[r2SCAN meta-GGA] SrPdGa4 (Cmcm, #63): permittivity at 633 nm (ε1) = -17, permittivity at 633 nm (ε2) = 23
[r2SCAN+rVV10] Sr2BiSe4 (Pbam, #55): permittivity at 633 nm (ε1) = 5.6, permittivity at 633 nm (ε2) = 1.4